At the DFT-PBEsol level, Sn5Te6 (space group #12) shows a Debye temperature from elastic wave velocities of 161.7 K. According to SevenNet-l3i5 (machine-learned potential), GaAlMgO4 (space group #74) has a Debye temperature from elastic wave velocities of 667.5 K. At the PET-OMat-S (machine-learned potential) level, Zr5C4N (space group #71) shows a Debye temperature from elastic wave velocities of 685.1 K. At the PET-OMAD-S (machine-learned potential) level, AgSi2Bi3 (space group #9) shows a Debye temperature from elastic wave velocities of 139.9 K. According to DFT-PBEsol, Mg2LaPt2 (space group Fmmm) has a Debye temperature from elastic wave velocities of 193.3 K. According to PET-OMat-S (machine-learned potential), GaAl3Hf8N4 (space group #166) has a Debye temperature from elastic wave velocities of 352.7 K. At the PBE0 level, ZnMgLi2Na2Te4 (space group #8) shows a Debye temperature from elastic wave velocities of 201.0 K. According to PET-OMat-S (machine-learned potential), Ni4Hf3Ge2Si2 (space group #71) has a Debye temperature from elastic wave velocities of 402.2 K. At the DFT-HSE06 level, GaHf4Si (space group #97) shows a Debye temperature from elastic wave velocities of 354.3 K. According to PET-OMat-S (machine-learned potential), Zn3Pd4Sc2 (space group #12) has a Debye temperature from elastic wave velocities of 283.5 K. According to DFT-HSE06, Cd3BeTeSe3 (space group #160) has a Debye temperature from elastic wave velocities of 218.2 K. According to PET-OMAD-S+D3(BJ) (machine-learned potential), Ir2Te3 (space group #60) has a Debye temperature from elastic wave velocities of 274.1 K. At the DFT-PBEsol level, Pd2Pt3Ba8 (space group #12) shows a Debye temperature from elastic wave velocities of 126.1 K. At the DFT-PBEsol level, Ag2MgSiTe4 (space group #121) shows a Debye temperature from elastic wave velocities of 174.7 K. According to DFT-PBEsol, AlZr3Se (space group #63) has a Debye temperature from elastic wave velocities of 357.0 K. At the SevenNet-l3i5 (machine-learned potential) level, CuPt4Ni4 (space group #139) shows a Debye temperature from elastic wave velocities of 265.9 K.